Simulation summary

Formula & Space group & System & Functional & Remark & Surface energy [J/m2] \\
\hline
Pb₅Sn₂Se₇ & C2/m & (001) surface plane, 9.5 Å thick layer & MACE-MPA-0 (machine-learned potential) & - & 0.18 \\
GaAl2P3 & C2221 & (110) surface, 5.2 Å film & DFT-PBEsol & - & 1.07 \\
Ir₅Pt & Cmmm & (010) surface plane, 17.3 Å thick layer & DFT-HSE06 & doubtful: it includes the strain energy of another functional's geometry & 3.65 \\
MgScGa & P-62m & (10-10) surface plane, 18.1 Å thick layer & DFT (LDA) & doubtful: it includes the strain energy of another functional's geometry & 1.52 \\
In₃Ga₂AsSb₄ & Imm2 & (100) surface plane, 6.7 Å thick layer & r2SCAN+D4 & - & 0.62 \\
SrH₄N₂ & I4₁/amd & (001) surface plane, 13.6 Å thick layer & PBEsol+D3(BJ) & doubtful: it includes the strain energy of another functional's geometry & 0.56 \\
Hf2Si & I4/mcm & (100) surface, 13.0 Å film & DFT-HSE06 & doubtful: it includes the strain energy of another functional's geometry & 2.80 \\
Fe₃Ga₂ & R-3m & (10-11) surface plane, 16.7 Å thick layer & MACE-MPA-0 (machine-learned potential) & - & 1.42 \\
YWB₄ & Pbam & (010) surface plane, 11.6 Å thick layer & DFT-PBEsol & - & 2.84 \\
V₃W₃Mo & P-1 & (010) surface plane, 12.6 Å thick layer & DFT-PBEsol & - & 3.66 \\
Hf₂Ti₂C₃N & R-3m & (11-20) surface plane, 4.7 Å thick layer & DFT-PBEsol & - & 3.67 \\
Cd₃Hg₂S₃Se₂ & C2 & (100) surface plane, 18.8 Å thick layer & DFT-r2SCAN & - & 0.54 \\
Fe₃Pt₂Pd & P4/mmm & (101) surface plane, 10.4 Å thick layer & EAM (force field) & - & 2.50 \\
Pt₂AuZn₃ & P4/mmm & (110) surface plane, 8.0 Å thick layer & DFT-r2SCAN & - & 1.49 \\
VRu₂Zn & Fm-3m & (110) surface plane, 8.4 Å thick layer & vdW-DF-cx & doubtful: it includes the strain energy of another functional's geometry & 2.64 \\
Pt₄Cu₃Al & C2/m & (100) surface plane, 5.9 Å thick layer & PET-OMat-S (machine-learned potential) & - & 1.76 \\